Calculated properties

r2SCAN+rVV10 predicts that the tin selenohypodiphosphate (010) surface [P21/c, no. 14] (top layer Se, then half a plane of Se and Sn, from the bulk band edges) has an electron affinity of 4.23 eV.